Calculations on a W substitutional on vanadium in L10 IrV (1 in 16) with BEEF-vdW yield a density of states within about 0.4 eV of the Fermi energy of 1.084 states/eV per atom. With DFT (PBEsol), we obtain for a Ge substitutional on As (3-fold site) in Ga2B3N3As2 (Cm, monoclinic) (16.7% Ge) a density of states within about 0.4 eV of the Fermi energy of 0.112 states/eV per atom. With MS1, we obtain for a Sb substitutional on Ge (site 3 of 4) in GeSiC (P1, triclinic) (1 in 8) a density of states within about 0.4 eV of the Fermi energy of 0.150 states/eV per atom. Calculations on Al2Zn2Y (Fmmm, orthorhombic) with PBEsol+SOC yield a density of states within about 0.4 eV of the Fermi energy of 0.275 states/eV per atom. Calculations on a Zr substitutional on Hf (8-fold site) in Ir3Hf5 (P63/mcm, hexagonal) (1 in 20) with HSE12 yield a density of states within about 0.4 eV of the Fermi energy of 0.637 states/eV per atom. Calculations on Mo2Ni11PdZn2 (I4/mmm) with DFT (PBEsol) yield a density of states within about 0.4 eV of the Fermi energy of 0.750 states/eV per atom and an excess enthalpy over a mechanical mixture of P4/mmm MoPd6Zn and P4/mmm MoNi6Zn of 41.55 meV per atom. Calculations on an Ag substitutional on Zn in Sn3ZnZr5 (P63/mcm, hexagonal) (1 in 4) with DFT (PBEsol) yield a density of states within about 0.4 eV of the Fermi energy of 0.722 states/eV per atom. With BEEF-vdW, we obtain for a Ga substitutional on Zn (4-fold site) in Al4InZn3Sr2 (C222, orthorhombic) (1 in 9) a density of states within about 0.4 eV of the Fermi energy of 0.327 states/eV per atom. With DFT (PBEsol), we obtain for a neutral vacant Al site in GaAlNb6 (Pm-3, cubic) (32-atom cell) a density of states within about 0.4 eV of the Fermi energy of 1.277 states/eV per atom. Calculations on a Cr substitutional on Fe (site 4 of 4) in Ni3Pd2PtFe4 (P4mm, tetragonal) (25% Cr) with optB86b-vdW yield a density of states within about 0.4 eV of the Fermi energy of 1.104 states/eV per atom, a spin polarisation of the electronic states near the Fermi level of -28.24 %, a net spin magnetic moment per cell of 10.21 μB and a highest spin moment of any atom of 2.813 μB. With DFT-LDA, we obtain for neutral Nb on the vanadium site in VNbTa2N4 (Pmm2, orthorhombic) (32-atom cell) a density of states within about 0.4 eV of the Fermi energy of 0.153 states/eV per atom. With PBEsol+SOC, we obtain for an Ir substitutional on Mn (next to 8 Mn) in D03 Mn3Si (16.7% Ir) a density of states within about 0.4 eV of the Fermi energy of 0.943 states/eV per atom, a net spin magnetic moment per cell of 6.936 μB, a highest spin moment of any atom of 1.582 μB and a maximum on-site orbital magnetic moment (absolute value) of 0.029 μB.